First-principles data

perovskite-type NaTaO3, (111) film at +2% biaxial strain, space group P21/c by r2SCAN+rVV10 (remark: not checked against measurements) -> strain energy E_strain relative to the zero-stress cell 35.4 meV per formula unit, mean of the two in-plane principal stresses (tension taken as positive) 5.2 GPa